Computed values

With transition-state theory on optB88-vdW//r2SCAN+rVV10, we obtain for tetrakis(dimethylamido)hafnium adsorbed on a full inhibitor layer of hexamethyldisilazane (bound by SiMe3(NHSiMe3) → Si2C6H18N* + ½ H2; 1.9 per nm²) on clean (0001) surface of ruthenium (1.57 nm² of surface per supercell) (remark: not checked against measurements; with estimated vibrations) a log10 of the rate constant of molecular desorption in s⁻¹ (150 °C) of 10.5 and a log10 of the rate constant of molecular desorption in s⁻¹ (250 °C) of 12.2.

With PBEsol + Boltzmann transport with a constant relaxation time, we obtain for Ir4MgBa2Ge4 (#63) (relaxed using the r2SCAN functional, b the shortest axis and c the longest) (remark: the same calculation in r2SCAN missed its lab check on Hall coefficients for a constant mean free path; a component's sign depends on the scattering that is assumed; so anisotropic that a polycrystal's value can lie far from the mean) an ordinary weak-field Hall coefficient at 295 K (negative if electron-like) (field along a) of 0.701 ×10⁻¹⁰ m³/C, an ordinary weak-field Hall coefficient at 295 K (negative if electron-like) (field along b) of -3.49 ×10⁻¹⁰ m³/C, an ordinary weak-field Hall coefficient at 295 K (negative if electron-like) (field along c) of 10.3 ×10⁻¹⁰ m³/C and an ordinary weak-field Hall coefficient at 295 K (negative if electron-like) (averaged over directions) of 2.51 ×10⁻¹⁰ m³/C.

With r2SCAN+rVV10, we obtain for wurtzite Al0.75Sc0.25N with Ca on 2.08% of the cation sites and O on 2.08% of the anion sites (unstressed, disorder represented by a single Al35Sc12CaN47O quasirandom cell) an effective coordination number of Al of 4.0, a mean bond length of Al of 1.902 Å, an effective coordination number of Sc of 4.0, a mean bond length of Sc of 2.073 Å, an effective coordination number of Ca of 4.0 and a mean bond length of Ca of 2.224 Å.

Calculations on Al(CH3)Br_ads on molybdenum (111) with optB88-vdW//rev-vdW-DF2 (remark: the same calculation in rev-vdW-DF2 missed its lab check) yield a formation energy (against Al(s), HBr(g), CH4(g) and H2(g)) of -3.25 eV.

Calculations on polar orthorhombic (Pca21) ZrO2 with Y on 6.25% of the cation sites, Ti on 3.12% of the cation sites and compensating vacancies on 1.56% of the O sites (stress-free, one quasi-random Zr29Y2TiO63 cell, single domain, axis 1 the long one and 3 along the polarization as counted from fluorite) with r2SCAN+rVV10 (remark: not checked against measurements; functionals disagree widely) yield a piezoelectric constant d33,f of a clamped film (along c) of -3.90 pm/V.

Calculations on the reaction Br* + H* → HBr(g) (recombinative desorption) at two bonded surface atoms (Si-Br and Si-H) on otherwise H-passivated Si(110) surface (slab model with a 1.25 nm² lateral cell) with r2SCAN+rVV10 (remark: the saddle may be that of another motion) yield a zero-point correction to the activation barrier of -0.08 eV.

With ωB97M-V//ωB97X-D3(BJ), we obtain for the loss of NH2 from Mo(NH2)3 to give Mo(NH2)2 in the gas phase (remark: not checked against measurements) a bond dissociation energy at 0 K of 3.61 eV.

Calculations on the surface reaction Nb(CH3O)2* + H* → Nb(CH3O)* + CH3OH* on the Si-terminated NbSi2(10-12) surface with rev-vdW-DF2 (remark: this method puts whole depositions too far uphill) yield a reaction energy (each species adsorbed separately) of 0.98 eV.

Calculations on SnSe2 on GaSe (antiparallel heterobilayer, AbbA BaC stacking) (stacking sequence read from the bottom up, capital letters denote anions, lattice-matched by strain) with rev-vdW-DF2 (remark: not checked against measurements; sensitive to the choice of valence shells) yield an interlayer spacing between the facing atomic planes of 3.149 Å.

With LAK on r2SCAN geometries, we obtain for an O atom (neighbours Ga at 1.94 Å (which has 5 O), Ga at 2.10 Å (6 O), In at 2.25 Å (5 O), In at 2.28 Å (3 O); 2.38 Å from the defect) at an O vacancy holding one H (charge 0; as H on metal; the missing O was bonded to 2 In and 1 Ga; nearest metals Ga at 1.8 Å, In at 2.2 Å, In at 2.3 Å, Ga at 3.0 Å and Ga at 3.4 Å) in amorphous In-Ga oxide (In:Ga = 1:2) (remark: a learned potential made the glass; this form is never the stable one in HSE06) a net s spin on the atom (in its PAW sphere) of 0.003 electrons and a net p spin on the atom (in its PAW sphere) of 0.043 electrons.

Calculations on an O atom (bonded to 1 In and 3 Zn; to 1 In and 2 Zn without the defect; 3.29 Å from the defect) at interstitial H (charge -1; as H on metal; nearest metals In at 1.9 Å, In at 1.9 Å, In at 2.8 Å, Zn at 3.0 Å and Zn at 3.2 Å) in amorphous InGaZnO_x (In/Ga/Zn molar ratio 5/1/6) with r2SCAN (remark: such values missed their lab check; a learned potential made the glass; usually not the lowest form at this charge) yield a quadrupole coupling C_Q of ¹⁷O of 4.44 MHz and a field-gradient asymmetry η of 0.68.

With ωB97M-V/SMD//B3LYP-D4, we obtain for the reaction of the F⁻ anion with Si(NH2)3–NHCH3 (model compound for SiCN) that cleaves the Si–N linkage in water (3 additional explicit water molecules, 1 M etchant, associative mechanism) (remark: this method missed its lab check) a Gibbs energy of the reactant complex relative to the separated reactants (25 °C) of 27.0 kJ/mol, a Gibbs energy of the first transition state relative to the separated reactants (Si-F forms, 25 °C) of 73.7 kJ/mol, a Gibbs energy of the first intermediate relative to the separated reactants (adduct, 25 °C) of 56.4 kJ/mol, a Gibbs energy of the second intermediate relative to the separated reactants (adduct, 25 °C) of 34.4 kJ/mol, a Gibbs energy of the third transition state relative to the separated reactants (Si-N breaks, 25 °C) of 56.4 kJ/mol and a Gibbs energy of the product complex relative to the separated reactants (25 °C) of 2.5 kJ/mol.

With PBEsol on r2SCAN+rVV10 geometries, we obtain for a free-standing Hf0.5Zr0.5O2 slab (parent phase: polar orthorhombic Pca21, orientation: (001), cation layers: 6) (polar axis c, Hf and Zr in alternate planes, 1×2 cell, with 2 × (OH⁻ added on the positive face and H⁺ added on the negative face), doped with 2 N for O and 1 O vacancy per 53 Å² cell, dopants in the outermost cation layer at the polarization's positive face) (remark: not checked against measurements; includes a lasting rearrangement of the host) a solution energy (taking up NH3 and giving off H2O) of 2.027 eV per N.

Calculations on a vacancy of Hf next to a vacancy of O in HfO2 (Pca21) (in its lowest form at each charge) with DD-r2SCAN (remark: not checked against measurements) yield a lowest principal value of the elastic dipole (positive if it expands the crystal) (charge -2, Fermi level at the valence band top) of 2.2 eV, a middle principal value of the elastic dipole (positive if it expands the crystal) (charge -2, Fermi level at the valence band top) of 8.5 eV and a highest principal value of the elastic dipole (positive if it expands the crystal) (charge -2, Fermi level at the valence band top) of 15.7 eV.

Calculations on the reaction CHNH2* → NH2* + CH* on Si-terminated IrSi(011) (axes b < a < c) with RPBE//rev-vdW-DF2 yield an activation barrier from the adsorbed reactant of 0.46 eV.

Calculations on gaseous Si(CF3)4 (name: tetrakis(trifluoromethyl)silane) with ωB97M-V//ωB97X-D3(BJ) yield an adiabatic electron affinity of 1.35 eV.